| crystal | symmetry | case | theory | remark | formation energy [eV] |
|---|---|---|---|---|---|
| Sc3InAl2N6 | C2 | neutral V_Al defect (site 2 of 2), 36-atom cell, from the pure elements | PBEsol | doubtful | 7.78 |
| pyrite-type ruthenium ditelluride | - | neutral Li_i defect, 24-atom cell, Te-rich | optB86b-vdW | doubtful: it includes the strain energy of another functional's geometry | 0.72 |
| Hf2P2S | P-3m1 | neutral V_S defect, 30-atom cell, from the pure elements | PBE | - | 3.12 |
| WMoSe2S2 | P-6m2 | neutral S_W defect, 24-atom cell, from the pure elements | LDA | doubtful: it includes the strain energy of another functional's geometry | 5.06 |
| GeBi2Te4 | R-3m | neutral Ge interstitial, 28-atom cell, from the pure elements | SevenNet-0 (machine-learned potential) | doubtful: it includes the strain energy of another functional's geometry | 0.56 |
| Zr3CN2 | I4/mmm | neutral N_C defect, 30-atom cell, from the pure elements | PET-OMAD-S (machine-learned potential) | - | -1.91 |
| Ag3Cu5O4 | P2/m | neutral V_Cu defect (8-fold site), 24-atom cell, from the pure elements | PBE+D3(BJ) | doubtful: it includes the strain energy of another functional's geometry | 0.99 |
| RbLuOS | R3m | neutral Rb_i defect, 28-atom cell, from the pure elements | PET-OMat-S+D3(BJ) (machine-learned potential) | - | 3.93 |
| Fe3Co2Ni | P4/mmm | neutral Co-on-Ni antisite, 24-atom cell, from the pure elements | LDA | - | -0.17 |
| InAl2Sb3 | I-4m2 | neutral In vacancy, 30-atom cell, from the pure elements | PET-MAD-S 1.6 (machine-learned potential) | - | 2.61 |
| NbSSe | P-6m2 | neutral V_S defect, 24-atom cell, from the pure elements | PET-MAD-S 1.6 (machine-learned potential) | doubtful: it includes the strain energy of another functional's geometry | 2.76 |
| Ti3IrSi4 | Pm | neutral V_Ti defect (site 2 of 3), 32-atom cell, from the pure elements | PET-OMAD-S (machine-learned potential) | - | 1.90 |